| compound | space group | theory | result |
|---|---|---|---|
| orthorhombic AuBa₂Si₃ | Fddd | r²SCAN | field gradient Vzz (Au) 49.0 ×10²¹ V/m²; field gradient's asymmetry (Au) 0.03; quadrupole coupling size (Au) 648 MHz; highest NQR line (Au) 324 MHz |
| La2AgAu6 | P-3m1 | r²SCAN | field gradient Vzz (Au) -12.6 ×10²¹ V/m²; field gradient's asymmetry (Au) 0.01; quadrupole coupling size (Au) 167 MHz; highest NQR line (Au) 83.6 MHz |
| tetragonal HgMnSe₄C₄N₄ | I-4 | r²SCAN | field gradient Vzz (C) -3.81 ×10²¹ V/m² |
| CuAuS4 | P21/m | r²SCAN | field gradient Vzz (Au) 25.0 ×10²¹ V/m²; field gradient's asymmetry (Au) 0.18 |
| tetragonal IrFeHf₂ | P4/mmm | r²SCAN | field gradient Vzz (Ir) -12.4 ×10²¹ V/m²; field gradient's asymmetry (Ir) 0.00; quadrupole coupling size (Ir) 244 MHz; highest NQR line (Ir) 122 MHz |
| orthorhombic IrRuNiTa | Pmmm | r²SCAN | field gradient Vzz (Ir) 12.9 ×10²¹ V/m²; field gradient's asymmetry (Ir) 0.41; quadrupole coupling size (Ir) 254 MHz; highest NQR line (Ir) 130 MHz |
| Au2InAl3 | P-4m2 | r²SCAN | field gradient Vzz (Au) 2.05 ×10²¹ V/m²; field gradient's asymmetry (Au) 0.92; quadrupole coupling size (Au) 27.1 MHz; highest NQR line (Au) 15.3 MHz |
| CaZrPt2 | P4/mmm | r²SCAN | field gradient Vzz (Pt) -10.5 ×10²¹ V/m²; field gradient's asymmetry (Pt) 0.00 |
| rhombohedral Bi₂AuAs | R-3m | r2SCAN+rVV10 | field gradient Vzz (Au) -5.15 ×10²¹ V/m²; field gradient's asymmetry (Au) 0.00; quadrupole coupling size (Au) 68.1 MHz; highest NQR line (Au) 34.1 MHz |
| tetragonal Zn₆AuTi | P4/mmm | r²SCAN | field gradient Vzz (Au) -4.82 ×10²¹ V/m²; field gradient's asymmetry (Au) 0.00 |
| tetragonal ZnAuRhHf | I-4m2 | r²SCAN | field gradient Vzz (Au) -1.64 ×10²¹ V/m²; field gradient's asymmetry (Au) 0.00; quadrupole coupling size (Au) 21.7 MHz; highest NQR line (Au) 10.9 MHz |
| monoclinic Sr₈PN₂ | C2/m | r2SCAN+rVV10 | field gradient Vzz (P) -3.19 ×10²¹ V/m²; field gradient's asymmetry (P) 0.25; field gradient Vzz (N) 0.66 ×10²¹ V/m²; field gradient's asymmetry (N) 0.74; quadrupole coupling size (N) 0.327 MHz; highest NQR line (N) 0.305 MHz |
| tetragonal Au₂Sr₂Ba | P4/mbm | r²SCAN | field gradient Vzz (Au) 14.7 ×10²¹ V/m²; field gradient's asymmetry (Au) 0.48; quadrupole coupling size (Au) 194 MHz; highest NQR line (Au) 101 MHz |
| Ti4AuSi4 | C2/m | r²SCAN | field gradient Vzz (Au) 5.82 ×10²¹ V/m²; field gradient's asymmetry (Au) 0.90; quadrupole coupling size (Au) 76.9 MHz; highest NQR line (Au) 43.3 MHz |
| rhombohedral GaZnAu₆Ba₂ | R-3m | r²SCAN | field gradient Vzz (Au) -23.2 ×10²¹ V/m²; field gradient's asymmetry (Au) 0.39 |
| monoclinic AuPd₈Fe₂ | C2/m | r²SCAN | field gradient Vzz (Au) -3.77 ×10²¹ V/m²; field gradient's asymmetry (Au) 0.56; quadrupole coupling size (Au) 49.9 MHz; highest NQR line (Au) 26.2 MHz |